Ir7Pt (space group Fm-3m, cubic), neutral antisite Ir on the Pt sublattice, 32-atom cell, Ir-rich by PET-OMAD-S (machine-learned potential) => E_form -0.1 eV
Sr3CaSn4O12 (space group Pm), neutral O vacancy (site 2 of 8), 40-atom cell, from the pure elements by DFT-r2SCAN => E_form 4.8 eV
La4PoTe3 (space group Pm-3m, cubic), neutral La-site vacancy (next to 6 Te), 32-atom cell, from the pure elements by DFT-PBEsol (remark: doubtful) => E_form 2.0 eV
ZrTiMoIr (space group F-43m), neutral H interstitial, 32-atom cell, from the pure elements by PET-MAD-S 1.6 (machine-learned potential) => E_form 0.0 eV
bcc sodium, neutral vacancy, 32-atom cell, from the pure elements by DFT-r2SCAN => E_form 0.4 eV; vs experimental value: Na (bcc, Im-3m): vacancy formation energy = 0.39 eV (one of two values listed)
LiPtIn2 (space group Fm-3m), neutral In vacancy, 32-atom cell, from the pure elements by MACE-MPA-0 (machine-learned potential) => E_form -0.2 eV
Al5NP4 (space group I-4, tetragonal), neutral Al-site vacancy (next to 4 P), 30-atom cell, from the pure elements by DFT-PBEsol => E_form 4.8 eV
Ba3Sr3As4P2 (space group P-62m, hexagonal), neutral Cu interstitial, 36-atom cell, from the pure elements by DFT-PBEsol => E_form 1.4 eV
Nb4Pt5Sn5 (space group I-4), neutral Sn vacancy (4-fold site), 28-atom cell, from the pure elements by MACE-MPA-0 (machine-learned potential) => E_form 3.1 eV
ordered Ga0.5Al0.5P (space group P3m1, trigonal), neutral P-site vacancy (next to 3 Al and 1 Ga), 36-atom cell, from the pure elements by PET-OMat-S (machine-learned potential) => E_form 3.6 eV
TiTa5W6 (space group C2/m), neutral W vacancy (next to 6 Ta and 2 Ti), 24-atom cell, from the pure elements by GAM (remark: doubtful: it includes the strain energy of another functional's geometry) => E_form 4.9 eV
Ru7IrSi8 (space group Fmmm), neutral Si vacancy (next to 2 Ir and 6 Ru), 32-atom cell, from the pure elements by DFT-HSE06 (remark: doubtful: it includes the strain energy of another functional's geometry) => E_form 0.0 eV
LaYMn4Si4 (space group P4/mmm, tetragonal), neutral antisite Mn on the Si sublattice (5-fold site), 30-atom cell, from the pure elements by SevenNet-l3i5 (machine-learned potential) => E_form 1.7 eV
CaMg8Y3 (space group P3m1, trigonal), neutral C interstitial, 36-atom cell, from the pure elements by DFT-PBEsol => E_form 0.7 eV
Mg7Au (space group Fm-3m, cubic), neutral antisite Au on the Mg sublattice (next to 2 Au and 10 Mg), 64-atom cell, Au-rich by DFT-PBEsol => E_form -1.2 eV
ZrNb2C3 (space group Immm, orthorhombic), neutral N interstitial, 30-atom cell, from the pure elements by SCAN+rVV10 (remark: doubtful: it includes the strain energy of another functional's geometry) => E_form 2.8 eV
Ta2Nb9 (space group C2/m, monoclinic), neutral Nb-site vacancy (site 3 of 5), 33-atom cell, Nb-rich by rev-vdW-DF2 (remark: doubtful: it includes the strain energy of another functional's geometry) => E_form 3.1 eV
YbAl2Si2 (space group P-3m1, trigonal), neutral H interstitial, 30-atom cell, from the pure elements by DFT-HSE06 (remark: doubtful: it includes the strain energy of another functional's geometry) => E_form 0.5 eV
alpha-FeSO4 (space group Cmcm), neutral Fe-on-S antisite, 36-atom cell, from the pure elements by DFT-HSE06 (remark: doubtful: it includes the strain energy of another functional's geometry) => E_form 3.8 eV
Sr3Ta2O8 (space group R-3m, rhombohedral), neutral Sr-site vacancy (4-fold site), 52-atom cell, from the pure elements by DFT-r2SCAN (remark: doubtful: the cell's symmetry or starting geometry may have kept it from a lower structure) => E_form 9.8 eV
SrCa2YPd (space group P4/mmm, tetragonal), neutral Ca-site vacancy (site 2 of 2), 30-atom cell, from the pure elements by WC (remark: doubtful: it includes the strain energy of another functional's geometry) => E_form 1.5 eV
MgHfTi2O7 (space group C2, monoclinic), neutral O-site vacancy (site 3 of 4), 33-atom cell, from the pure elements by DFT-r2SCAN => E_form 6.1 eV
USeTe (space group Pnma, orthorhombic), neutral U-site vacancy, 24-atom cell, from the pure elements by BEEF-vdW (remark: doubtful: it includes the strain energy of another functional's geometry) => E_form 3.4 eV
SnTiNb2S8, neutral S vacancy (site 6 of 8) in a sheet, 36-atom cell, from the pure elements by DFT-r2SCAN => E_form 0.9 eV
Mg7Au2In (space group I4/mmm, tetragonal), neutral In-site vacancy, 50-atom cell, from the pure elements by DFT-r2SCAN => E_form 1.7 eV
ordered Mg0.125Zn0.875S (space group P3m1, trigonal), neutral Zn-site vacancy (site 1 of 3), 32-atom cell, from the pure elements by PBEsol+D3 => E_form 4.3 eV
ordered Si0.5Ge0.5 (space group P63mc, hexagonal), neutral Ge-site vacancy (site 1 of 3), 36-atom cell, Ge-rich by DFT-r2SCAN (remark: doubtful) => E_form 3.6 eV
FeCoNiB3 (space group Cm, monoclinic), neutral Ni-site vacancy (site 2 of 2), 36-atom cell, from the pure elements by DFT-PBEsol => E_form 2.0 eV
Sc2MoGa5 (space group I4mm), neutral Mo-on-Ga antisite (10-fold site), 32-atom cell, from the pure elements by r2SCAN+SOC (remark: doubtful: it includes the strain energy of another functional's geometry) => E_form 0.8 eV
Sb3AsTe3 (space group C2/m, monoclinic), neutral Sb-site vacancy (site 1 of 3), 42-atom cell, from the pure elements by HSE06+D3(BJ) (remark: doubtful: it includes the strain energy of another functional's geometry) => E_form 1.9 eV
InAl3N4 (space group Pm), neutral N vacancy (site 6 of 8), 32-atom cell, from the pure elements by DFT-HSE06 (remark: doubtful: it includes the strain energy of another functional's geometry) => E_form 5.1 eV
Cs2NaMnH6 (space group P-3m1, trigonal), neutral Cs self-interstitial, 60-atom cell, from the pure elements by PET-OMat-S (machine-learned potential) => E_form 1.3 eV